Compound & Space group & System & Theory & Remark & Result \\
\hline
Cu_Ni defect 1.4 Å beneath the Al-terminated (100) surface of NiAl & - & - & RPBE on rescaled rev-vdW-DF2 geometries & the same calculation in rev-vdW-DF2 missed its lab check on pure metals & segregation energy relative to the equivalent site 4.3 Å below the surface (negative if this site is favored) 0.00 eV \\
substitutional Zr (Si site, 2.6 Å deep) in Si-terminated RhSi(011) (MnP prototype) & - & axes b < a < c & BEEF-vdW on rescaled rev-vdW-DF2 geometries & the same calculation in rev-vdW-DF2 missed its lab check on pure metals; reference state: a whole plane shifted sideways, so it may depend on the slab's size & segregation energy relative to the equivalent site 4.2 Å below the surface (negative if this site is favored) -1.00 eV \\
RuAl & Pm-3m & Si on Ru's site at the top of the slip by [001] on (110) & PBEsol on r2SCAN geometries & not checked against measurements; the straight path's top, though a path that relaxes sideways is lower & E$_{seg}$ at the site nearest the fault plane, negative for binding -0.113 eV; fault segregation energy on the r2SCAN ground-state site near the fault, not the most stable site in this method, negative means binding -0.022 eV \\
cubic germanium (Ge) & Fd$\bar{3}$m, #227 & Co interstitial at the (111) CTB, charge +1 & r²SCAN & not checked against measurements & minimum segregation energy over the fault sites (E$_{seg}$ < 0 when bound) -0.046 eV \\
Ge in place of one Si atom 0.4 Å below the Sc-terminated ScSi(010) surface & - & axes c < a < b & r2SCAN+rVV10 on rescaled rev-vdW-DF2 geometries & the same calculation in rev-vdW-DF2 missed its lab check on pure metals; run without spin, though it may be magnetic; reference state: run without spin, though it may be magnetic & segregation energy relative to the equivalent site 5.4 Å below the surface (negative if this site is favored) -0.11 eV \\
cubic rhodium (Rh) & Fm$\bar{3}$m, #225 & Zr_Rh at the unstable stacking fault along the 1/6[11$\bar{2}$] slip path on (111) & PBEsol on r2SCAN geometries & not checked against measurements & fault segregation energy on the r2SCAN ground-state site near the fault, not the most stable site in this method, negative means binding -0.146 eV \\
Sc_Cu in CuAl$_{2}$(001) (θ phase, Al-terminated, site depth 1.0 Å) & - & Sc relaxes off the site & RPBE on rescaled rev-vdW-DF2 geometries & the same calculation in rev-vdW-DF2 missed its lab check on pure metals; a whole plane shifted sideways, so it may depend on the slab's size; reference state: in this small cell a structure with slid planes lies lower & segregation energy relative to the equivalent site 3.5 Å below the surface (negative if this site is favored) -0.98 eV \\
one scandium atom incorporated on the cobalt sublattice of CoSi at 3.0 Å below the Co/Si-terminated (100) face & - & - & rev-vdW-DF2 & this method missed its lab check on pure metals & segregation energy relative to the equivalent site 4.3 Å below the surface (negative if this site is favored) -0.84 eV \\
hexagonal silicon carbide (SiC) & P6$_{3}$mc, #186 & substitutional S on the C site at the (4,4) quadruple Shockley stacking fault on the (0001) plane, 4H polytype, Zhdanov numbers counted towards the Si face, charge 0 & HSE06 on r2SCAN geometries (VASP) & not checked against measurements; the charge may not stay on the guest; a lower structure may be missing & E$_{seg}$ (site nearest the SF plane vs. bulk h site, negative = bound) -0.273 eV; segregation energy at the most stable site near the fault (relative to the bulk hexagonal site, negative if bound) -0.584 eV \\
cubic aluminum nitride (AlN) & F$\bar{4}$3m, #216 & Sb_N at the ISF on the (111) plane, charge 0 & HSE06 on r2SCAN geometries (VASP) & not checked against measurements & E$_{seg}$ at the site nearest the fault plane, negative for binding 0.363 eV; minimum segregation energy among sites near the fault, negative if attractive -0.139 eV \\
S substituting for one Si atom in the top layer of Si/Ti-terminated Ti$_{5}$Si$_{3}$(0001) & - & - & r2SCAN+rVV10 on rescaled rev-vdW-DF2 geometries & the same calculation in rev-vdW-DF2 missed its lab check on pure metals; the slab may have a lower magnetic state; reference state: not fully relaxed & segregation energy relative to the equivalent site 5.1 Å below the surface (negative if this site is favored) -1.49 eV \\
hexagonal hafnium (Hf) & P6$_{3}$/mmc, #194 & Ge substituting for Hf at the I2 intrinsic stacking fault on (0001) & PBEsol on r2SCAN geometries & not checked against measurements & E$_{seg}$ at the site nearest the fault plane, negative for binding -0.384 eV \\